First-principles data

According to DFT-r2SCAN, Si on Zr's site next to interstitial H in monoclinic ZrO2 (space group P21/c) (charge +1) has an atoms-in-molecules (AIM) charge of one oxygen atom 3.2 Å from the defect's center of -1.30 e, an atoms-in-molecules (AIM) charge of one zirconium atom 3.3 Å from the defect's center of 2.65 e, an atoms-in-molecules (AIM) charge of one zirconium atom 3.4 Å from the defect's center of 2.68 e, an atoms-in-molecules (AIM) charge of one zirconium atom 3.5 Å from the defect's center of 2.67 e, an atoms-in-molecules (AIM) charge of one oxygen atom 3.5 Å from the defect's center of -1.30 e and an atoms-in-molecules (AIM) charge of one zirconium atom 3.6 Å from the defect's center of 2.67 e. At the r2SCAN-D4//ωB97X-D3(BJ) level, the gas-phase DEA reaction CoHF2 + e⁻ → CoF2 + H⁻ (remark: not checked against measurements) shows a thermodynamic energy threshold E_thr at 0 K of 1.06 eV. At the DFT-r2SCAN level, the N_O defect in a-In-Ga-O (In/Ga = 1/5) (O site originally coordinated by three Ga at 1.84, 1.84 and 1.92 Å, Fermi level at the CBM, relative to ½N2 and ½O2) (remark: a learned potential made the glass; not checked against measurements, and a related check on crystals missed; a single hole may be bound too weakly; one site in one model) shows a defect formation energy E^f[X^q] for q = 0 of 4.18 eV. According to r2SCAN-D4//ωB97X-D3(BJ), the gas-phase dissociative electron attachment e⁻ + GaMe2(NMe3) → GaMe2⁻ + NMe3 (remark: not checked against measurements) has a thermodynamic energy threshold E_thr at 0 K of -0.11 eV. According to DD-RSH-CAM, the point defect As_O in magnesium aluminum oxide spinel (remark: this method missed its lab check on levels) has a PL band width W(300 K) for hole capture by the -1 state of 0.76 eV. According to CCSD(T)//ωB97X-D3(BJ), the gas-phase dissociation AlH2(NEt2) → AlH(NEt2) + H (remark: not checked against measurements) has an energy required to break the bond at T = 0 K of 3.66 eV. According to DFT (LDA), CaTiO3 perovskite ((001) film clamped to the lattice of LaNiO3, space group P21/m, pseudocubic axes a ≤ b, single domain at 0 K and fixed strain) (remark: the same calculation in r2SCAN+rVV10 missed its lab check; functionals disagree over twofold along one direction; r2SCAN+rVV10 overestimates undoped CaTiO3's permittivity) has a ⟨εs⟩ of 179, a static k value in the film thickness direction of 229, a static dielectric tensor component εaa of 150, a static κ along the b axis of 160 and a static dielectric constant along c of 229. At the transition-state theory on ωB97M-V//r2SCAN+rVV10 level, the reaction [C5H9O2]* + Mo(CO)6 → [C5H9O2]Mo(CO)5* + CO at a full inhibitor layer of pivalic acid (bound by tBuCOOH + NH2* → C5H9O2* + NH3; 3.4 per nm²), less one molecule per cell, on amorphous Si3N4 with 4.3 NH2 and 4.3 NH per nm² (1.16 nm² cell, gas at 10 Pa) (remark: not checked against measurements; its edge-sharing tetrahedra may be unusually reactive; one patch of a glass that a learned potential made; the slab has a lower form; with estimated vibrations) shows a log10 of the net rate per site in s⁻¹ at 150 °C, ignoring competing reactions of -8.4, a log10 of the net rate per site in s⁻¹ at 250 °C, ignoring competing reactions of -6.8 and a log10 of the net rate per site in s⁻¹ at 350 °C, ignoring competing reactions of -5.7. According to r2SCAN ΔSCF, a Ta atom (bonded to 5 N at 2.17 to 2.27 Å and 1 Ta at 2.85 Å; 2.1 Å from the defect's centre; 4.5 Å into the electrode from the electrode's outer plane) at an N vacancy (4.4 Å into the electrode from the electrode's outer plane) in a stack of amorphous HfO2 sandwiched between TaN(001) electrodes with 4.8 additional O atoms/nm² (remark: atoms' shifts narrowly missed their lab check; one small model of the interface; the stack has a lower, rebuilt form) has a Fermi-referenced Ta 4f binding energy of the solid minus the vacuum-referenced value for TaF5 gas of -12.17 eV and a Ta 4f core-electron binding energy (CEBE) minus its mean inside the electrode without the defect of -0.31 eV. At the DFT-HSE06 level, CaNiIn4 (space group Cmcm) (r2SCAN structure, axes a < c < b) shows an a-axis ρ₀λ figure of merit in the constant-mean-free-path approximation of 12.1 ×10⁻¹⁶ Ω m², a product of bulk resistivity and electron mean free path for current along b, with constant mean free path of 21.6 ×10⁻¹⁶ Ω m², a ρ₀λ product along c (constant mean free path approximation) of 16.7 ×10⁻¹⁶ Ω m² and a ρ×λ figure of merit (constant mean free path, from the isotropic average of the conductivity tensor) of 15.9 ×10⁻¹⁶ Ω m². At the harmonic transition-state theory on RPBE//rev-vdW-DF2 level, the surface reaction AlClI2_ads → AlI2_ads + Cl_ads on IrAl(110), Al/Ir termination (remark: further bonds break past the saddle) shows a log10 of the forward rate coefficient in s⁻¹ at 200 °C of 4.2, a log10 of the forward rate coefficient in s⁻¹ at 300 °C of 5.7, a log10 of the forward rate coefficient in s⁻¹ at 400 °C of 6.7, a log10(k_rev/s⁻¹) at 300 °C, per site at unit coverages of 11.9 and a log10 of the reactive uptake coefficient per gas-surface collision at T = 300 °C of 0.0. At the ωB97M-V//PBE0-D3(BJ) level, the gas-phase reaction [In(NEt2)3]2 → 2 In(NEt2)3 (remark: not checked against measurements) shows a Δ_dissH(298 K) of 190.2 kJ/mol, a Gibbs energy change on reaction at 298 K and 1 bar of 108 kJ/mol, a Gibbs energy change on reaction at 500 K and 1 bar of 56 kJ/mol and a Gibbs energy change on reaction at 700 K and 1 bar of 6 kJ/mol.